Calculated properties

C15 Al2Sc (Fd-3m) / TASK (remark: not checked against measurements) / specific Sharvin conductance, (001) plane: 0.510 ×10¹⁵ S/m² / specific Sharvin conductance, (110) plane: 0.527 ×10¹⁵ S/m² / specific Sharvin conductance, (111) plane: 0.527 ×10¹⁵ S/m² / orientation-averaged ballistic conductance per unit area: 0.526 ×10¹⁵ S/m²
a-InGaZnO4 (cooling rate 3 K/ps), Ga atom (neighbours O at 1.84, 1.84, 1.86 and 1.87 Å; nearest metal Zn at 3.17 Å), defect-free, quenched sample 3 / LAK ΔSCF on r²SCAN geometries (remark: not checked against measurements; a learned potential made the glass) / Ga 2p core-level binding energy shift relative to the Ga average in the defect-free film: -0.27 eV